Q: What does hybrid DFT (HSE06) give for BaMn₂Bi₂ [I4/mmm]?
A: The calculated band gap is 0.68 eV.